Simulation summary

1. amorphous SiO2 with 4.1 OH/nm², MoO2Cl2 adsorbed on a full inhibitor layer of HCOOH (bound by HCOOH + OH* → CHO2* + H2O; 4.1 per nm²), 1.45 nm² cell: r²SCAN+rVV10 (remark: one patch of a glass that a learned potential made; the slab has a lower form) minimum interatomic distance between Mo of the adsorbed molecule and O of the inhibitor layer 2.61 Å, vertical position of the precursor's Mo atom relative to the topmost non-hydrogen atom of the unperturbed layer, positive above -0.8 Å, net QTAIM (Bader) charge of the adsorbed species -0.03 e